Crystal  Space group  Case  Method  Remark  Resonance frequency for phonon scattering [THz]
4H-carborundum  P6_3mc, hexagonal  Si-site Au (AuSi), 4H phase, Si h-site, charge q = 0, 3 unpaired spins  r²SCAN + T-matrix  not checked against measurements; leaves out scattering by the defect's spin or reorientation  2.9
cubic diamond (carbon)  -  substitutional Y (YC), charge state q = 0, spin S = 1/2  PBEsol (partly with r²SCAN force constants) + T-matrix  not checked against measurements; leaves out scattering by the defect's spin or reorientation; from a small supercell, whose images affect the defect strongly; rough, as an atom is too loosely held to be harmonic; rough, as its distortion may be an artifact of one k-point  1.5